Simulation summary

| crystal | system | method | remark | result |
|---|---|---|---|---|
| wurtzite GaN co-doped with Zn (37.5% of cation sites) and Mo (12.5% of cation sites) | zero stress, single Ga24Zn18Mo6N48 SQS, lowest-energy unconstrained switching path found, 48 f.u. reversed | PBEsol | not checked against measurements; a structure wasn't relaxed in its final electronic state; a structure has almost no gap, so the k-mesh may be too coarse; sensitive to the k-mesh or electronic state | polarization switching barrier 74.4 meV per formula unit |
| strontium-doped Hf0.5Zr0.5O2 in the polar Pca2_1 phase, Sr on 3.12% of cation sites with compensating V_O on 1.56% of O sites | (001) film, -3% biaxial strain, Zr16Hf15SrO63 SQS cell, homogeneous polarization switching via Pbcm with O crossing the cation planes | LDA | not checked against measurements | polarization switching barrier 114.7 meV per formula unit; energy of the polarization-reversed state with respect to the starting state, for a fixed dopant arrangement 0.5 meV per formula unit; half the switched polarization along c 64.6 μC/cm² |